Calculated properties

Calculations on BaO₈P₂Ti (space group C2/m) with r2SCAN+rVV10 yield a modulus of elasticity in shear of 47.5 GPa and a modulus of elasticity of 117 GPa.
Calculations on GaO₃Sn (space group P-31m) with r2SCAN yield a modulus of elasticity in shear of 41 GPa and a modulus of elasticity of 109 GPa.
With r2SCAN, we obtain for Fe₂Ni (space group Cmcm) a modulus of elasticity in shear of 67 GPa and a modulus of elasticity of 179 GPa.
Calculations on quadruple perovskite Cu₃Fe₄GdO₁₂ with r2SCAN+U yield a modulus of elasticity in shear of 102 GPa and a modulus of elasticity of 263 GPa.
With r2SCAN, we obtain for Pt₃Sm₄Zn (space group Pmm2) a modulus of elasticity in shear of 26 GPa and a modulus of elasticity of 71 GPa.
Calculations on In₂O₅P (space group P-1) with r2SCAN yield a modulus of elasticity in shear of 52 GPa and a modulus of elasticity of 133 GPa.
Calculations on CuAl2AsSe2 (space group I-4m2) with r2SCAN yield a modulus of elasticity in shear of 35 GPa and a modulus of elasticity of 90 GPa.
Calculations on CrO₆SbTi (space group P4₂nm) with r2SCAN+U yield a modulus of elasticity in shear of 115 GPa and a modulus of elasticity of 294 GPa.